According to rev-vdW-DF2, one Rh atom filling a monovacancy 4.1 Å beneath the Cu(111) surface has a z(Rh) − z(top atoms of clean surface) of -4.11 Å, an off-site relaxation distance of rhodium of 0.03 Å, a nearest Rh–Cu separation of 2.57 Å, a Bader net atomic charge Q(Rh) of -0.38 e and a maximal displacement magnitude among host atoms of 0.05 Å.
At the rev-vdW-DF2 level, Rh-substituted hexagonal MoSi2(10-11) (one Mo site, 1.2 Å below the Si-terminated surface) shows a z(Rh) − z(top atoms of clean surface) of -1.34 Å, an off-site relaxation distance of rhodium of 0.15 Å, a nearest Rh–Si separation of 2.43 Å, a Bader net atomic charge Q(Rh) of -0.84 e and a maximal displacement magnitude among host atoms of 0.12 Å.